Simulation summary

Calculations on a loss peak (mostly the rock of CH3 bonded to N) in the infrared difference spectrum (after less before, reacting groups only, field normal to the surface, 20 cm-1 line width) of the step O-H* + (O)2Hf(NEtMe)2* → (O)3Hf(NEtMe)* + HNEtMe (earlier: Hf(NEtMe)4 binds at O-H and loses NEtMe as HNEtMe, then the grafted group loses NEtMe as HNEtMe to another O-H) on amorphous SiO2 with a surface OH density of 4.1 nm⁻² (1.5 nm² surface cell) with r2SCAN+rVV10 (remark: such values missed their lab check in r2SCAN+rVV10; one small patch, and a learned potential made the glass; the product may have lower forms) yield a harmonic frequency of 1233 1/cm.